When a freestanding ZrO$_2$ membrane with (101) faces and 8 cation layers, derived from the polar oIII polymorph (Pca2_1) (polar axis along c, 3 O replaced by NH on each surface per 37 Å² cell) is calculated with HSE06 on r2SCAN+rVV10 geometries (remark: not checked against measurements; it may have no barrier to the lower form; sensitive to the arrangement of H; only metastable; the k-mesh can miss a band edge), the ionisation energy E$_I$ on the P+ side is 4.43 eV, the ionisation energy at the polarisation's negative face is 6.11 eV, the electron affinity (positive polarization face) is 0.88 eV, the E$_{ea}$ (negatively polarised face) is 2.56 eV and the calculated E$_{gap}$ (counting any surface states) is 3.55 eV.
We ran HSE06 on r2SCAN+rVV10 geometries on a freestanding Hf$_{0.5}$Zr$_{0.5}$O$_2$ membrane with (011) faces and 8 cation layers, derived from the polar oIII polymorph (Pca2_1) (polarization along c, alternating Hf and Zr planes, 2 F⁻ adsorbed on the positive surface and as many O replaced by F on the negative surface per 37 Å² cell) (remark: not checked against measurements; it may have no barrier to the lower form; only metastable; the k-mesh can miss a band edge) and found that its ionisation energy E$_I$ on the P+ side is 6.77 eV, its ionisation energy at the polarisation's negative face is 6.50 eV, its electron affinity (positive polarization face) is 1.81 eV, its E$_{ea}$ (negatively polarised face) is 1.55 eV and its calculated E$_{gap}$ (counting any surface states) is 4.95 eV.